Simulation summary

With LDA, we obtain for CsB₂C₆ (space group Amm2) (uniaxial [010] strain of +0.8%) (remark: doubtful: the k-mesh, or the interpolation on it, may be too coarse) a near-Fermi-level density of states (DOS, window half-width ≈ 0.2 eV) of 0.236 states/eV per atom.
Calculations on LaCeAl₂Sn₂ (space group P-6m2) with PET-OMat-S (machine-learned potential) yield a bulk modulus B of 56 GPa.
With PBE, we obtain for GeSb2Te4 (space group R-3m) (+0.5% biaxial strain in the (10-10) plane) (remark: doubtful) a near-Fermi-level density of states (DOS, window half-width ≈ 0.2 eV) of 0.286 states/eV per atom.
With PBEsol, we obtain for ordered MnSe₀.₅Te₀.₅ (space group P-6m2) (uniaxial [0001] strain of -1.2%) a mean ε_trans of 0.402 %.